Relaxed structures from a DFT study of a Ga vacancy near the interface of Al2O3 on As-terminated In0.5Ga0.5As(001)

They can include metastable forms and reference structures, such as a clean host or a free molecule. Learned potentials proposed many of the starting structures, and made any amorphous part.

A periodic cell (Al58As56Ga23H4In24O81, charge -2, net moment 1 μB), relaxed in r2SCAN:
246
Lattice="11.849 0 0 0 11.7451 0 -0.5169 -0.4714 31.2563" pbc="T T T"
As 0.751 0.662 0.199
As 4.166 4.655 0.21
As 7.927 2.047 0.273
As 8.155 7.762 0.256
As 10.638 4.812 0.415
H 5.308 5.633 0.39
As 3.427 8.622 0.405
As 0.662 6.48 0.535
As 9.657 9.695 0.666
In 5.694 8.672 1.504
In 11.802 2.733 1.592
Ga 8.527 -0.018 1.768
In 5.691 2.881 1.823
Ga 2.686 5.768 1.878
Ga 9.028 5.959 1.855
In 11.786 8.65 1.941
As 3.98 1.239 2.938
As 1.671 10.258 2.989
As 10.105 1.34 3.15
As 7.422 4.422 3.111
As 7.187 10.145 3.173
As 1.464 4.119 3.282
As 4.204 7.181 3.282
As 10.162 7.305 3.507
In 11.762 11.483 4.513
In 5.596 -0.027 4.565
Ga 2.924 2.7 4.633
Ga 8.706 2.818 4.57
Ga 2.746 8.707 4.596
In 11.745 5.636 4.744
In 5.75 5.693 4.72
Ga 8.648 8.767 4.731
As 1.435 1.281 6.081
As 7.315 1.343 6.056
As 1.457 7.204 6.145
As 4.126 10.159 6.116
As 10.08 10.21 6.13
As 4.169 4.204 6.181
As 10.042 4.232 6.15
As 7.314 7.234 6.165
Ga 8.697 -0.086 7.545
In 11.697 2.752 7.545
In 5.77 2.756 7.624
Ga 2.796 5.719 7.575
Ga 8.695 5.755 7.586
In 5.715 8.715 7.604
In 11.649 8.659 7.567
Ga 2.767 11.592 7.582
As 10.069 1.334 9.046
As 1.415 4.258 9.044
As 4.144 1.298 9.095
As 7.337 4.286 9.081
As 4.137 7.187 9.056
As 10.052 7.209 9.084
As 1.406 10.122 9.071
As 7.353 10.183 9.056
In 11.658 -0.138 10.515
Ga 2.782 2.803 10.506
Ga 8.73 2.817 10.493
In 5.706 5.735 10.546
In 11.635 5.693 10.511
Ga 2.764 8.624 10.511
Ga 8.692 8.71 10.531
In 5.766 -0.139 10.569
As 1.384 1.38 11.977
As 7.372 1.404 12.004
As 4.125 4.243 12.046
As 10.079 4.208 12.033
As 1.367 7.161 11.986
As 7.305 7.225 11.995
As 4.179 10.055 11.971
As 10.078 10.167 12.03
Ga 2.793 -0.156 13.283
Ga 8.66 5.709 13.383
Ga 8.761 -0.02 13.46
In 5.796 2.839 13.533
Ga 2.672 5.671 13.464
In -0.189 8.646 13.478
In -0.168 2.789 13.581
In 5.747 8.645 13.568
As 4.14 1.245 14.778
As 1.423 10.244 14.797
As 4.002 7.124 14.918
As 9.968 7.138 14.861
As 7.413 10.272 14.878
As 7.321 4.42 15.044
As 10.121 1.344 15.136
As 1.386 4.244 15.132
Ga 8.781 8.779 16.299
Ga 2.848 8.865 16.259
In 5.626 -0.205 16.357
Ga 2.786 2.52 16.399
Ga 8.691 2.928 16.457
In 5.516 5.729 16.548
In 11.523 5.784 16.472
In -0.097 -0.238 16.589
As 0.748 7.978 17.494
As 6.582 7.974 17.508
As 4.559 3.54 17.734
H 8.415 0.335 17.751
As 2.105 0.574 17.766
As 7.307 1.374 17.774
As 10.633 9.465 17.916
As 4.665 9.603 17.86
As 9.982 4.525 18.255
H 1.068 7.685 18.948
Al 3.009 3.963 19.422
O 1.408 4.684 19.75
O 9.62 -0.218 19.752
O 6.882 5.907 19.827
Al -0.17 3.776 19.869
Al 6.92 7.858 19.9
O -0.01 1.99 19.958
Al 8.636 5.722 19.984
Al 1.565 1.079 20.053
Al 7.456 1.763 20.204
O 6.949 9.633 20.185
O 4.532 0.364 20.336
O 8.773 7.501 20.401
Al 10.404 1.081 20.513
O 9.124 2.356 20.54
O 3.821 5.179 20.548
Al 8.344 10.687 20.513
O 2.749 2.493 20.553
Al 5.642 10.839 20.641
O 6.081 2.799 20.726
Al 4.473 1.977 20.78
Al 5.473 5.761 20.871
O 7.141 0.181 20.962
Al 2.135 5.857 21.03
O 5.455 7.531 21.077
O 1.126 -0.087 21.271
O 2.64 7.539 21.387
O 11.147 3.886 21.601
O 8.737 4.979 21.619
O 0.386 6.409 21.582
Al 9.844 8.261 21.66
O -0.306 8.916 21.818
O 9.13 9.889 21.883
Al 9.33 3.344 22.04
Al 4.147 8.335 22.006
O 4.751 10.049 22.027
O 10.502 0.776 22.293
O 6.228 5.145 22.402
Al 1.085 7.884 22.354
Al 0.644 10.431 22.36
O 4.374 2.698 22.498
Al 6.16 3.344 22.475
O 1.994 4.809 22.51
Al 0.184 5.019 22.634
O 7.787 2.579 22.666
Al 2.723 3.277 22.867
Al 7.91 5.915 22.937
O 9.284 7.182 22.989
O 1.943 9.429 23
Al 9.722 10.866 23.231
O 1.239 2.478 23.339
Al 11.415 1.881 23.352
Al 4.793 10.997 23.593
O 5.882 0.777 23.737
O 10.1 3.033 23.698
O 4.103 7.728 23.707
O 11.398 10.724 23.814
O 8.466 0.047 24.024
Al 7.463 1.506 24.039
O 1.224 7.337 24.049
O 3.533 0.534 24.136
O 7.081 7.094 24.208
O 6.095 3.167 24.318
O 11.44 5.197 24.318
O 8.293 4.871 24.404
O 6.134 10.049 24.393
Al 4.636 1.949 24.481
Al 2.582 8.592 24.542
O 9.048 9.46 24.529
Al 8.801 7.736 24.626
O 3.233 3.316 24.666
Al 5.388 7.191 24.788
O 3.769 9.981 24.844
Al 9.952 4.327 24.938
O -0.02 1.375 25
Al 7.716 10.473 24.989
Al 6.67 4.616 25.147
Al 1.507 2.373 25.26
O 5.114 5.488 25.286
Al 0.793 6.155 25.297
Al -0.149 -0.302 25.405
Al 3.018 -0.297 25.689
O 7.875 1.67 25.834
Al 3.598 4.633 25.871
O 2.431 5.88 25.91
O 9.569 6.962 25.943
O 1.352 10.73 25.91
Al 5.319 9.854 26.018
O 2.462 1.294 26.31
O 4.941 1.97 26.29
O 0.945 3.636 26.289
O 5.335 8.095 26.31
O 2.236 8.423 26.284
O 10.31 0.054 26.491
O 9.844 3.465 26.474
Al 9.506 1.677 26.639
O 7.114 10.251 26.617
Al 6.545 2.316 26.833
O 6.811 4.08 26.786
O 0.273 6.748 26.869
O 4.392 11.103 26.903
O 11.127 9.265 27.234
Al 10.553 7.561 27.262
Al 1.128 9.538 27.315
O 3.484 3.846 27.491
Al 2.118 6.967 27.469
Al 3.485 2.023 27.592
Al 1.107 3.641 28.021
Al 10.633 10.829 28.006
Al 5.193 7.608 28.054
O 3.833 6.493 28.158
O 8.469 8.437 28.325
Al 7.709 9.988 28.28
O 9.37 1.929 28.399
Al 9.695 3.701 28.363
Al 6.755 4.856 28.381
O 6.588 6.592 28.434
O 0.487 11.115 28.356
O 6.888 1.991 28.483
O 1.743 8.438 28.608
O 1.856 2.102 28.658
O 11.36 4.088 28.721
O 1.666 5.312 28.695
O 4.694 9.159 28.749
O 9.051 11.105 28.727
Al 4.736 11.171 28.689
O 8.466 4.918 28.773
O 10.366 6.74 28.844
O 4.455 1.305 28.925
Al 3.61 4.918 29.025
O 6.546 11.121 29.037
Al 8.47 6.859 29.142
O 5.426 4.085 29.219
Al 7.983 0.776 29.271
O 2.983 10.988 29.295
Al 1.548 0.416 29.41
Al -0.083 5.715 29.415
Al 3.041 9.183 29.612
Al 5.645 2.343 29.773
H 9.57 9.455 30.497

A periodic cell (Al58As56Ga23H4In24O81, charge -2, net moment 1 μB), relaxed in r2SCAN:
246
Lattice="11.849 0 0 0 11.7451 0 -0.5169 -0.4714 31.2563" pbc="T T T"
As 0.51 0.69 0.065
As 4.119 4.482 0.141
As 7.894 2.057 0.271
As 8.244 7.648 0.258
As 3.734 8.479 0.281
As 10.673 4.81 0.423
H 5.219 5.506 0.352
As 0.697 6.468 0.537
As 9.563 9.698 0.611
In 11.761 2.71 1.618
In 5.979 8.357 1.555
Ga 8.45 -0.012 1.791
In 5.759 2.877 1.9
Ga 2.673 5.554 1.873
Ga 9.114 5.926 1.935
In 11.665 8.657 1.869
As 1.315 10.792 2.347
Ga 2.985 9.085 2.491
As 4.057 1.248 2.98
As 10.026 1.376 3.158
As 7.416 4.49 3.171
As 4.221 7.046 3.189
As 7.165 10.125 3.202
As 1.417 4.058 3.337
As 10.23 7.311 3.568
In 11.733 11.6 4.523
Ga 2.962 2.698 4.65
Ga 8.688 2.858 4.627
Ga 8.684 8.8 4.735
In 5.556 11.659 4.703
In 0.016 5.7 4.896
In 5.781 5.742 4.861
As 1.687 7.329 6.019
As 3.96 10.034 5.995
As 1.49 1.272 6.097
As 7.343 1.329 6.07
As 10.171 10.179 6.137
As 4.165 4.213 6.218
As 10.068 4.263 6.156
As 7.348 7.314 6.222
Ga 8.76 -0.09 7.546
In -0.125 2.76 7.548
In -0.052 8.567 7.517
In 5.795 2.751 7.638
Ga 2.741 5.777 7.566
Ga 8.725 5.775 7.614
In 5.645 8.826 7.561
Ga 2.867 11.536 7.561
As 4.164 7.2 9.045
As 7.376 10.188 9.035
As 4.16 1.305 9.102
As 10.106 1.34 9.053
As 1.438 4.261 9.054
As 7.357 4.296 9.087
As 10.103 7.239 9.072
As 1.438 10.124 9.068
In -0.154 -0.147 10.511
Ga 2.804 2.809 10.516
Ga 8.754 2.825 10.495
In 11.654 5.699 10.512
In 5.719 5.754 10.54
Ga 2.795 8.63 10.504
Ga 8.718 8.72 10.515
In 5.801 -0.128 10.56
As 1.406 1.38 11.983
As 7.396 1.413 12.01
As 10.098 4.218 12.041
As 1.391 7.17 11.989
As 7.332 7.233 11.987
As 4.209 10.064 11.971
As 10.098 10.176 12.029
As 4.145 4.258 12.05
Ga 2.818 -0.153 13.285
Ga 8.676 5.72 13.384
Ga 8.784 -0.015 13.461
In 5.811 2.848 13.53
Ga 2.69 5.681 13.47
In -0.167 8.655 13.477
In -0.146 2.791 13.581
In 5.769 8.646 13.563
As 4.154 1.256 14.785
As 1.449 10.249 14.808
As 4.024 7.128 14.931
As 9.987 7.146 14.865
As 7.435 10.273 14.879
As 7.332 4.428 15.047
As 10.143 1.349 15.141
As 1.403 4.249 15.139
In 5.644 -0.205 16.347
Ga 8.804 8.786 16.305
Ga 2.866 8.865 16.273
Ga 2.794 2.525 16.407
Ga 8.707 2.934 16.448
In 11.537 5.787 16.474
In -0.075 -0.232 16.596
In 5.533 5.728 16.564
As 0.765 7.978 17.506
As 6.598 7.98 17.515
H 8.429 0.343 17.744
As 2.12 0.592 17.793
As 7.32 1.379 17.758
As 4.56 3.528 17.768
As 10.656 9.47 17.926
As 4.689 9.616 17.874
As 9.981 4.531 18.253
H 1.083 7.678 18.959
Al 2.994 3.965 19.435
O 9.601 -0.23 19.753
O 1.395 4.681 19.754
O 6.875 5.902 19.833
Al -0.183 3.771 19.865
Al 6.913 7.852 19.907
O -0.021 1.983 19.967
Al 8.631 5.718 19.983
Al 1.557 1.079 20.079
Al 7.451 1.759 20.181
O 6.936 9.622 20.199
O 4.504 0.374 20.335
O 8.766 7.495 20.408
Al 10.39 1.069 20.508
O 9.116 2.349 20.535
Al 8.322 10.683 20.519
O 2.727 2.514 20.639
O 3.81 5.178 20.56
Al 5.61 10.832 20.607
O 6.092 2.808 20.717
Al 4.481 1.992 20.759
O 7.113 0.181 20.939
Al 5.466 5.755 20.876
Al 2.121 5.857 21.038
O 5.445 7.524 21.084
O 1.113 -0.09 21.289
O 2.625 7.538 21.394
O 11.134 3.883 21.596
O 8.73 4.973 21.619
O 0.375 6.406 21.593
Al 9.83 8.261 21.666
O -0.32 8.912 21.831
O 9.113 9.887 21.888
Al 9.322 3.336 22.032
Al 4.137 8.332 22.005
O 4.73 10.047 22.014
O 10.482 0.76 22.289
O 6.224 5.141 22.409
Al 1.072 7.879 22.365
Al 0.628 10.425 22.373
O 4.394 2.685 22.495
Al 6.165 3.339 22.47
O 1.98 4.793 22.506
Al 0.175 5.007 22.632
O 7.786 2.569 22.669
Al 2.704 3.23 22.774
Al 7.906 5.911 22.935
O 9.272 7.181 22.997
O 1.925 9.424 23.013
Al 9.707 10.867 23.231
Al 11.402 1.863 23.341
O 1.224 2.457 23.311
Al 4.783 10.992 23.58
O 5.874 0.764 23.744
O 10.094 3.02 23.689
O 4.09 7.727 23.709
O 11.379 10.724 23.822
O 8.453 0.044 24.031
Al 7.449 1.503 24.043
O 3.519 0.528 24.12
O 1.217 7.331 24.062
O 7.07 7.08 24.22
O 6.095 3.158 24.316
O 11.429 5.191 24.317
O 8.292 4.866 24.402
O 6.117 10.033 24.385
Al 4.621 1.949 24.455
Al 2.569 8.589 24.55
O 9.03 9.456 24.536
O 3.211 3.302 24.629
Al 8.787 7.733 24.632
Al 5.374 7.185 24.785
O 3.756 9.98 24.843
Al 9.946 4.308 24.924
O -0.029 1.379 24.995
Al 7.695 10.467 24.983
Al 6.662 4.617 25.132
Al 1.505 2.381 25.227
O 5.099 5.479 25.276
Al 0.791 6.135 25.299
Al -0.157 -0.296 25.408
Al 3 -0.296 25.673
O 7.861 1.662 25.84
Al 3.579 4.615 25.833
O 2.434 5.883 25.915
O 1.342 10.718 25.892
O 9.551 6.973 25.96
Al 5.295 9.854 26.011
O 2.44 1.293 26.294
O 4.923 1.968 26.274
O 0.943 3.647 26.266
O 5.314 8.092 26.309
O 2.235 8.422 26.301
O 10.316 0.059 26.51
O 9.838 3.455 26.464
Al 9.492 1.668 26.638
O 7.085 10.257 26.613
Al 6.526 2.315 26.827
O 6.803 4.079 26.772
O 0.272 6.748 26.867
O 4.363 11.099 26.906
Al 10.56 7.562 27.257
O 11.118 9.267 27.259
Al 1.118 9.539 27.309
O 3.467 3.842 27.465
Al 2.114 6.961 27.476
Al 3.468 2.02 27.568
Al 1.094 3.643 28.001
Al 5.182 7.61 28.048
Al 10.637 10.843 28.036
O 3.821 6.5 28.196
Al 9.683 3.702 28.338
O 8.428 8.449 28.344
Al 7.689 10.005 28.273
O 0.514 11.108 28.333
O 9.348 1.937 28.397
Al 6.745 4.853 28.361
O 6.58 6.591 28.419
O 6.865 2.009 28.485
O 1.834 2.101 28.649
O 1.74 8.452 28.629
O 11.345 4.088 28.706
O 1.651 5.314 28.684
O 4.675 9.161 28.749
O 9.03 11.119 28.715
Al 4.73 11.198 28.684
O 8.457 4.919 28.756
O 10.351 6.744 28.838
O 4.438 1.316 28.903
Al 3.604 4.89 29.003
O 6.529 11.137 29.035
Al 8.451 6.849 29.099
O 5.41 4.102 29.199
Al 7.973 0.797 29.266
O 2.982 11.018 29.34
Al 1.522 0.426 29.416
Al -0.101 5.708 29.412
Al 3.03 9.236 29.587
Al 5.608 2.359 29.775
H 9.499 9.411 30.443

A periodic cell (Al58As56Ga23H4In24O81, charge -1), relaxed in r2SCAN:
246
Lattice="11.849 0 0 0 11.7451 0 -0.5169 -0.4714 31.2563" pbc="T T T"
As 4.168 4.568 0.129
As 8.024 2.088 0.209
As 0.933 0.544 0.277
As 8.082 7.696 0.301
H 5.369 5.445 0.428
As 10.644 4.726 0.472
As 0.68 6.38 0.552
As 3.311 9.237 0.637
As 9.528 9.679 0.691
In -0.002 2.656 1.646
In 5.731 8.74 1.606
Ga 8.428 0.053 1.741
As 2.765 11.406 1.69
In 5.53 2.37 1.825
In 11.629 8.514 1.826
Ga 2.709 5.568 1.868
Ga 8.976 5.853 1.932
As 7.315 4.276 2.994
As 10.05 1.361 3.136
As 4.197 7.12 3.176
As 1.343 10.063 3.228
As 6.975 10.426 3.246
As 1.649 3.89 3.326
As 10.11 7.272 3.545
In 5.164 0.474 4.543
Ga 8.642 2.864 4.561
In 5.785 5.631 4.635
Ga 2.849 8.632 4.646
In -0.035 5.541 4.697
Ga 8.544 8.84 4.711
In 11.604 11.642 4.652
Ga 3.114 2.489 4.857
As 7.266 1.359 6.027
As 10.039 4.241 6.118
As 1.449 7.179 6.111
As 7.264 7.241 6.116
As 4.133 10.222 6.064
As 1.395 1.27 6.192
As 4.197 4.257 6.225
As 10.018 10.191 6.156
Ga 8.634 -0.066 7.547
In 11.644 2.791 7.602
Ga 2.798 5.747 7.603
Ga 8.688 5.783 7.551
In 11.643 8.648 7.559
In 5.699 8.743 7.573
Ga 2.729 11.523 7.628
In 5.806 2.795 7.658
As 4.134 1.301 9.067
As 10.024 1.337 9.056
As 1.408 4.28 9.05
As 7.358 4.328 9.094
As 4.129 7.23 9.057
As 10.039 7.214 9.068
As 1.371 10.092 9.104
As 7.322 10.192 9.054
In 11.63 -0.127 10.523
Ga 2.78 2.803 10.5
Ga 8.718 2.835 10.516
In 11.621 5.707 10.524
In 5.698 5.762 10.545
Ga 2.753 8.624 10.548
Ga 8.679 8.723 10.527
In 5.742 -0.121 10.574
As 1.374 1.387 11.967
As 7.355 1.415 12.007
As 10.075 4.219 12.045
As 4.121 4.253 12.032
As 1.353 7.165 12.004
As 7.3 7.24 11.996
As 4.17 10.067 11.983
As 10.062 10.171 12.032
Ga 2.781 -0.143 13.289
Ga 8.652 5.722 13.39
Ga 8.748 -0.011 13.465
In 5.784 2.853 13.537
Ga 2.668 5.67 13.469
In -0.2 8.661 13.492
In -0.168 2.795 13.587
In 5.743 8.655 13.579
As 4.13 1.258 14.78
As 1.419 10.256 14.804
As 4.001 7.123 14.92
As 9.96 7.147 14.867
As 7.407 10.282 14.884
As 7.314 4.427 15.045
As 10.12 1.346 15.134
As 1.385 4.249 15.136
Ga 8.776 8.789 16.307
Ga 2.845 8.867 16.26
In 5.616 -0.196 16.359
Ga 2.781 2.529 16.406
Ga 8.691 2.933 16.453
In 11.52 5.79 16.471
In -0.097 -0.229 16.603
In 5.514 5.732 16.56
As 0.749 7.98 17.494
As 6.579 7.98 17.51
H 8.415 0.332 17.736
As 4.561 3.532 17.745
As 2.111 0.586 17.776
As 7.311 1.374 17.766
As 10.636 9.47 17.921
As 4.662 9.608 17.861
As 9.987 4.519 18.248
H 1.073 7.683 18.945
Al 3.013 3.964 19.432
O 9.618 -0.222 19.745
O 1.412 4.683 19.753
O 6.885 5.907 19.825
Al -0.164 3.771 19.863
Al 6.924 7.857 19.903
O 0 1.984 19.964
Al 8.641 5.72 19.975
Al 1.577 1.078 20.068
Al 7.468 1.759 20.193
O 6.951 9.63 20.187
O 4.532 0.366 20.328
O 8.78 7.497 20.4
Al 10.41 1.072 20.505
O 9.136 2.351 20.531
Al 8.346 10.683 20.513
O 2.752 2.505 20.608
O 3.828 5.177 20.556
Al 5.642 10.839 20.634
O 6.098 2.804 20.718
Al 4.493 1.98 20.77
Al 5.481 5.76 20.874
O 7.142 0.181 20.956
Al 2.141 5.855 21.038
O 5.463 7.529 21.086
O 1.147 -0.094 21.277
O 2.648 7.534 21.401
O 11.152 3.886 21.594
O 8.745 4.974 21.609
O 0.396 6.407 21.595
Al 9.855 8.257 21.658
O -0.293 8.911 21.829
O 9.141 9.884 21.877
Al 9.342 3.34 22.027
Al 4.155 8.333 22.014
O 4.754 10.049 22.026
O 10.511 0.759 22.285
O 6.24 5.143 22.405
Al 1.096 7.877 22.372
Al 0.665 10.422 22.362
O 4.403 2.679 22.5
Al 6.179 3.341 22.468
O 1.998 4.789 22.508
Al 0.193 5.009 22.631
O 7.802 2.571 22.658
Al 2.725 3.238 22.805
Al 7.925 5.913 22.926
O 9.294 7.177 22.99
O 1.955 9.421 23.019
Al 9.744 10.861 23.22
Al 11.425 1.862 23.346
O 1.251 2.445 23.325
Al 4.806 10.991 23.591
O 5.897 0.765 23.742
O 10.115 3.019 23.686
O 4.114 7.725 23.719
O 11.42 10.727 23.813
O 8.482 0.035 24.013
Al 7.48 1.493 24.024
O 3.546 0.525 24.14
O 1.24 7.331 24.072
O 7.093 7.078 24.223
O 6.111 3.164 24.313
O -0.397 5.192 24.318
O 8.315 4.866 24.388
O 6.151 10.034 24.385
Al 4.649 1.949 24.461
O 9.07 9.448 24.526
O 3.234 3.302 24.643
Al 8.816 7.726 24.629
Al 2.594 8.583 24.56
Al 5.399 7.185 24.794
Al 9.965 4.316 24.915
O 3.783 9.974 24.856
O -0.016 1.382 25.011
Al 7.736 10.46 24.976
Al 6.687 4.622 25.124
Al 1.53 2.373 25.243
O 5.122 5.481 25.289
Al 0.809 6.135 25.306
Al -0.123 -0.303 25.398
Al 3.036 -0.301 25.694
O 7.903 1.664 25.815
Al 3.603 4.617 25.842
O 2.454 5.882 25.927
O 1.368 10.726 25.932
O 9.57 6.965 25.963
Al 5.342 9.849 26.005
O 2.474 1.291 26.315
O 4.956 1.976 26.281
O 0.967 3.642 26.274
O 5.341 8.093 26.322
O 2.253 8.418 26.316
O 10.325 0.029 26.474
O 9.866 3.463 26.454
Al 9.541 1.667 26.6
O 7.136 10.239 26.609
Al 6.571 2.317 26.806
O 6.851 4.08 26.762
O 0.285 6.738 26.88
O 4.425 11.093 26.904
Al 10.569 7.548 27.271
O 11.153 9.246 27.26
Al 1.145 9.525 27.328
O 3.486 3.846 27.477
Al 2.132 6.947 27.487
Al 3.512 2.027 27.577
Al 1.121 3.649 28.006
Al 10.644 10.818 27.988
Al 5.21 7.602 28.056
O 3.843 6.503 28.221
Al 9.712 3.693 28.323
Al 7.723 9.995 28.277
O 9.417 1.917 28.364
Al 6.787 4.848 28.352
O 6.611 6.585 28.422
O 8.469 8.441 28.362
O 0.484 11.126 28.378
O 6.922 1.991 28.457
O 1.857 2.108 28.662
O 11.368 4.078 28.72
O 1.662 5.327 28.683
O 1.773 8.432 28.654
O 9.075 11.098 28.722
Al 4.776 11.209 28.675
O 8.491 4.909 28.775
O 4.692 9.121 28.814
O 4.484 1.321 28.914
O 10.372 6.741 28.867
Al 3.652 4.888 29.011
O 6.559 11.117 29.032
Al 8.459 6.853 29.141
Al 8.05 0.8 29.246
O 5.456 4.085 29.18
O 3.003 11.022 29.235
Al 1.573 0.427 29.384
Al -0.077 5.702 29.405
Al 3.048 9.255 29.593
Al 5.686 2.355 29.761
H 9.409 9.445 30.514

A periodic cell (Al58As56Ga23H4In24O81, charge +1), relaxed in r2SCAN:
246
Lattice="11.849 0 0 0 11.7451 0 -0.5169 -0.4714 31.2563" pbc="T T T"
As 0.634 0.667 0.128
As 7.905 2.082 0.218
As 4.168 4.792 0.224
As 8.034 7.784 0.267
As 10.674 4.935 0.418
H 5.248 5.854 0.361
As 0.684 6.59 0.468
As 9.495 9.746 0.551
As 3.183 9.182 0.689
In -0.005 2.818 1.544
In 5.697 8.902 1.58
Ga 8.452 0.033 1.668
In 11.787 8.899 1.652
In 5.764 3.064 1.771
As 1.76 10.918 1.768
Ga 2.597 5.756 1.867
Ga 9.098 6.116 1.887
As 4.099 1.391 2.899
As 10.048 1.461 3.016
As 7.508 4.534 3.1
As 4.225 7.196 3.17
As 7.246 10.263 3.225
As 1.462 4.149 3.297
As 10.343 7.541 3.433
In 5.669 0.12 4.559
Ga 3.024 2.807 4.602
Ga 8.727 2.914 4.591
In 11.498 0.174 4.742
In 11.759 5.733 4.69
In 5.829 5.76 4.709
Ga 8.72 8.833 4.71
Ga 3.189 8.385 4.998
As 1.563 1.344 6.058
As 7.378 1.426 6.08
As 10.103 4.314 6.125
As 7.387 7.308 6.14
As 4.223 10.26 6.12
As 4.243 4.279 6.174
As 1.477 7.19 6.214
As 10.123 10.233 6.17
In -0.097 2.823 7.548
Ga 8.74 -0.013 7.591
Ga 2.873 5.721 7.648
Ga 8.74 5.805 7.596
In 5.812 8.761 7.648
Ga 2.8 11.608 7.646
In 5.827 2.83 7.659
In -0.122 8.728 7.652
As 10.133 1.4 9.044
As 4.196 1.342 9.083
As 1.464 4.285 9.066
As 7.391 4.353 9.093
As 4.204 7.237 9.061
As 10.098 7.25 9.079
As 1.462 10.178 9.127
As 7.414 10.248 9.077
Ga 2.833 2.827 10.537
Ga 8.777 2.872 10.513
In 11.673 5.734 10.54
In -0.16 -0.075 10.561
In 5.807 -0.088 10.604
In 5.757 5.782 10.587
Ga 2.832 8.654 10.553
Ga 8.746 8.75 10.561
As 1.43 1.422 11.996
As 7.419 1.452 12.006
As 10.121 4.248 12.045
As 4.171 4.274 12.046
As 1.414 7.2 11.988
As 7.357 7.273 12.007
As 4.236 10.088 11.987
As 10.122 10.203 12.041
Ga 2.834 -0.129 13.299
Ga 8.699 5.746 13.408
Ga 8.795 0.015 13.482
Ga 2.711 5.699 13.477
In -0.147 8.678 13.504
In -0.133 2.825 13.61
In 5.836 2.871 13.556
In 5.795 8.673 13.606
As 4.173 1.275 14.779
As 1.465 10.277 14.804
As 4.042 7.144 14.919
As 10.01 7.17 14.873
As 7.45 10.307 14.892
As 10.153 1.371 15.141
As 1.42 4.285 15.135
As 7.35 4.453 15.05
Ga 8.818 8.81 16.318
Ga 2.88 8.881 16.264
In 5.649 -0.177 16.368
Ga 2.809 2.551 16.398
Ga 8.72 2.958 16.469
In 11.551 5.806 16.498
In -0.063 -0.212 16.602
In 5.535 5.743 16.574
As 0.791 7.997 17.496
As 6.614 7.988 17.504
H 8.435 0.355 17.737
As 4.572 3.544 17.747
As 2.14 0.609 17.77
As 7.327 1.393 17.758
As 10.678 9.49 17.926
As 4.697 9.618 17.855
As 9.991 4.517 18.237
H 1.128 7.722 18.948
Al 2.998 3.938 19.432
O 9.583 -0.262 19.737
O 1.393 4.647 19.747
O 6.861 5.882 19.817
Al -0.18 3.732 19.858
Al 6.904 7.829 19.906
O -0.025 1.944 19.95
Al 8.618 5.697 19.97
Al 1.556 1.047 20.069
Al 7.436 1.741 20.192
O 6.918 9.597 20.197
O 4.485 0.332 20.324
O 8.76 7.471 20.392
Al 10.379 1.035 20.489
O 9.11 2.322 20.516
Al 8.306 10.656 20.514
O 2.729 2.485 20.637
O 3.803 5.144 20.563
Al 5.599 10.802 20.617
O 6.059 2.779 20.714
Al 4.468 1.938 20.785
O 7.099 0.157 20.936
Al 5.457 5.729 20.869
Al 2.113 5.821 21.04
O 5.436 7.496 21.082
O 1.118 -0.134 21.264
O 2.616 7.499 21.408
O 11.127 3.844 21.586
O 8.718 4.943 21.599
O 0.365 6.371 21.592
Al 9.821 8.227 21.659
O -0.328 8.875 21.83
O 9.104 9.853 21.877
Al 9.312 3.308 22.012
Al 4.127 8.294 22.013
O 4.713 10.013 22.015
O 10.473 0.724 22.271
O 6.213 5.112 22.404
Al 1.059 7.838 22.376
Al 0.632 10.386 22.352
O 4.38 2.633 22.514
Al 6.149 3.313 22.467
O 1.964 4.748 22.505
O 7.766 2.535 22.641
Al 0.162 4.972 22.624
Al 2.685 3.186 22.761
Al 7.893 5.878 22.919
O 9.247 7.147 22.986
O 1.914 9.384 23.024
Al 9.714 10.841 23.203
Al 11.386 1.829 23.329
O 1.217 2.395 23.309
Al 4.767 10.951 23.577
O 5.865 0.721 23.74
O 10.076 2.985 23.672
O 4.079 7.696 23.724
O 11.385 10.7 23.802
O 8.445 -0.005 24.002
Al 7.45 1.454 24.003
O 3.507 0.484 24.129
O 1.203 7.288 24.081
O 7.056 7.03 24.248
O 6.082 3.13 24.32
O 11.421 5.149 24.313
Al 4.608 1.91 24.435
O 8.28 4.829 24.379
O 6.104 9.98 24.374
O 9.03 9.409 24.542
O 3.191 3.261 24.63
Al 8.778 7.689 24.628
Al 2.555 8.547 24.554
Al 5.361 7.163 24.807
Al 9.928 4.282 24.895
O 3.743 9.941 24.855
O -0.068 1.363 25.005
Al 7.689 10.422 24.957
Al 6.648 4.609 25.112
Al 1.493 2.344 25.218
O 5.079 5.455 25.286
Al 0.78 6.078 25.308
Al -0.162 -0.326 25.382
Al 2.986 -0.339 25.679
O 7.88 1.636 25.794
Al 3.568 4.576 25.817
O 2.427 5.848 25.936
O 9.547 6.911 25.949
O 1.32 10.688 25.92
Al 5.289 9.826 25.996
O 2.42 1.251 26.302
O 4.913 1.91 26.263
O 0.936 3.612 26.264
O 5.295 8.071 26.348
O 2.212 8.387 26.315
O 9.827 3.433 26.439
O 10.3 0.002 26.479
Al 9.511 1.634 26.583
O 7.072 10.249 26.596
Al 6.532 2.288 26.746
O 6.789 4.054 26.757
O 0.264 6.672 26.906
O 4.346 11.032 26.931
Al 10.546 7.503 27.243
O 11.107 9.202 27.256
Al 1.099 9.491 27.315
Al 3.478 1.981 27.54
O 3.479 3.799 27.456
Al 2.109 6.927 27.468
Al 1.059 3.59 27.995
Al 10.605 10.78 27.98
Al 5.157 7.579 28.078
O 3.791 6.473 28.241
Al 9.653 3.678 28.278
O 8.369 8.416 28.344
Al 7.659 9.978 28.251
O 6.867 1.948 28.407
O 9.354 1.899 28.358
Al 6.715 4.803 28.355
O 0.457 11.064 28.368
O 6.543 6.538 28.452
O 1.814 2.067 28.657
O 11.31 4.05 28.698
O 1.647 5.226 28.704
O 1.721 8.394 28.653
O 9.019 11.079 28.697
Al 4.71 11.15 28.694
O 8.424 4.869 28.772
O 10.301 6.71 28.834
O 4.416 1.278 28.912
O 4.624 9.078 28.884
Al 3.574 4.842 28.975
O 6.507 11.097 29.041
Al 8.4 6.82 29.096
Al 7.995 0.775 29.195
O 5.391 4.029 29.214
O 2.949 10.988 29.305
Al 1.522 0.39 29.364
Al -0.123 5.681 29.35
Al 2.961 9.217 29.624
Al 5.649 2.289 29.683
H 9.302 9.503 30.362
